Calculated properties

Crystal & Case & Method & Remark & Result \\
\hline
hydrogenated a-Si containing 10 atomic percent hydrogen (represented by H$_{12}$Si$_{108}$) & reaction Si-H + H2S → Si-SH + H2 of one molecule with one Si-H bond, reacting bond 1.49 Å long, chosen for a low transition-state energy, attacked atom Si bonded to 1 H and 3 Si, leaving atom H bonded to 1 Si & PBE0-D3(BJ) on r²SCAN+rVV10 geometries & a learned potential made the glass & calculated E$_g$ (Γ point, unreacted cell without the molecule) 2.33 eV; calculated HOMO–LUMO gap of the reactant-complex cell at Γ 2.33 eV; calculated transition-state band gap at Γ 1.88 eV; calculated Γ-point band gap of the product supercell 2.29 eV \\
amorphous silicon nitride with excess silicon and 13 at.% incorporated H (SiN:H, simulated as Si$_{52}$N$_{56}$H$_{16}$) & reaction Si-H + NH3 → Si-NH2 + H2 of one molecule with one Si-H bond, one 1.49 Å bond chosen as representative, whose attacked Si has 1 H, 2 N and 1 Si neighbours and whose leaving H has 1 Si & PBE0-D3(BJ) on r²SCAN+rVV10 geometries & the glass is a bond-switching model & calculated E$_g$ (Γ point, unreacted cell without the molecule) 4.08 eV; calculated HOMO–LUMO gap of the reactant-complex cell at Γ 4.02 eV; calculated Γ-point band gap of the product supercell 4.07 eV \\
TiO$_2$ (amorphous) & reaction Ti-O + HBr → Ti-Br + H-O of one molecule with one Ti-O bond, for one representative 1.77 Å Ti–O bond, attacked Ti coordinated by 6 O, leaving O by 2 Ti, Ti–O–Ti angle 155° & PBE0-D3(BJ) on r²SCAN+rVV10 geometries & a learned potential made the glass; the molecule splits at another bond first; the attacked bond doesn't fully break & calculated Γ-point band gap of the product supercell 3.89 eV \\
hydrogenated amorphous silicon carbide (SiC:H) with 42% H (modelled as Si40C44H60) & reaction Si-Si + HBr → Si-Br + H-Si of one molecule with one Si-Si bond, at one 2.39 Å bond picked for a low transition state, for a low product and as typical, with the attacked Si bonded to 2 C and 2 Si, and the leaving Si to 1 H, 2 C and 1 Si at angles of 98°, 116° and 116° to the bond & PBE0-D3(BJ) on r²SCAN+rVV10 geometries & the glass is a bond-switching model & calculated E$_g$ (Γ point, unreacted cell without the molecule) 4.35 eV; calculated HOMO–LUMO gap of the reactant-complex cell at Γ 4.24 eV; calculated transition-state band gap at Γ 3.97 eV; calculated Γ-point band gap of the product supercell 4.35 eV \\
Zn$_2$SiO$_4$ (amorphous) & reaction Zn-O + HF → Zn-F + H-O of one molecule with one Zn-O bond, at one typical 2.09 Å bond of the attacked ZnO4 unit, leaving-group O attached to 1 Si and 3 Zn, its other bonds at 89°, 104° and 121° to this one & r²SCAN+rVV10 & a learned potential made the glass & calculated E$_g$ (Γ point, unreacted cell without the molecule) 2.72 eV \\
amorphous SiO2 with one OH group to six Si (modelled as Si36O75H6) & reaction Si-OH + CH3OH → Si-OCH3 + H2O of one molecule with one Si-OH bond, at one 1.61 Å bond picked as typical, with the attacked Si bonded to 4 O, and the leaving O to 1 H and 1 Si at an angle of 127° to the bond & PBE0-D3(BJ) on r²SCAN+rVV10 geometries & the glass is a bond-switching model & calculated E$_g$ (Γ point, unreacted cell without the molecule) 8.20 eV; calculated HOMO–LUMO gap of the reactant-complex cell at Γ 6.86 eV; calculated Γ-point band gap of the product supercell 7.28 eV \\